Mo2ZrO8 [#164], -0.75% biaxial strain in the (0001) plane by HSE06@PBE -> calculated min. direct gap 4.984 eV